HSE06@PBE gives zinc-blende SiGe a calculated E_gap of 1.14 eV. When Si0.5Ge0.5 (alloy, amorphous) is measured, the optical gap is 1.45 eV (film, hydrogenated a-Si,Ge:H, about 50 at.% Ge, glow discharge, Tauc plot).
HSEsol gives a freestanding sheet of 2H-SnS2 (2 layers thick) a calculated E_gap of 2.25 eV. Experiment gives SnS2 (P-3m1) a band gap of 2.27 eV (monolayer).